Calculated properties

When I$_\text{Te}$ in AgAl$_3$As$_2$Te$_2$ (space group P$\bar{4}$m2) (1 out of 8) is calculated with LDA, the calculated largest energy gap near the Fermi level is 0.619 eV and the calculated electronic gap between occupied and empty levels is 0.000 eV. When the (100) surface plane of Na$_4$GaI$_5$ (space group C2/m) (d$_{slab}$ = 6.6 Å) is calculated with PBEsol, the ionisation energy is 4.87 eV. When the (10$\bar{1}$0) surface plane of Hf$_2$V$_3$Fe (space group P6$_3$/mmc) (d$_{slab}$ = 8.9 Å) is calculated with PBEsol, the specific surface energy is 2.64 J m⁻². We ran LDA on a two-dimensional crystal of PtPdTe$_3$Se (space group P3m1) (number of layers: 3) and found that its electronic density of states near the Fermi level (within about 0.2 eV) is 0.450 states/eV per atom. We ran r²SCAN on NiAu4Cu5 (space group P4/mmm) and found that its formation enthalpy is -0.02 eV/atom. We ran PBEsol+DMFT on CrIr$_3$ (space group Pm$\bar{3}$m) and found that its largest long-lived d-shell local moment in the paramagnetic state is 1.000 μ_B and its max. instantaneous d moment is 2.250 μ_B. When a (101) film of TaRu3Ge2 (about 11 Å thick (on the ordered crystal's own axes), with Ni for the outermost Ru) is calculated with optB88-vdW, the electronic density of states near the Fermi level (within about 0.2 eV) is 0.587 states/eV per atom. When the (10$\bar{1}$1) surface plane of Ca$_4$Pt$_3$ (space group R$\bar{3}$m) (d$_{slab}$ = 12.4 Å) is calculated with HSE06, the electronic density of states near the Fermi level (within about 0.2 eV) is 0.374 states/eV per atom. We ran HSE06 on the (001) surface of PdBiAs (space group P213) (12.7 Å film) and found that its workfunction is 4.47 eV. When the (100) surface plane of USiS (space group P4/nmm) (d$_{slab}$ = 3.7 Å) is calculated with LDA, the electronic density of states near the Fermi level (within about 0.2 eV) is 1.896 states/eV per atom, the spin polarization near the Fermi level is 75.18 % and the largest atomic spin magnetic moment is 1.915 μ_B. We ran PET-OMAD-S (machine-learned potential) on LiLuTe$_2$ (space group R$\bar{3}$m) and found that its V/N is 26.7 Å³/atom. When ordered MoS$_{0.5}$Se$_{0.5}$Te (space group Cm) is calculated with r²SCAN, the CBM effective mass is 0.56 m₀.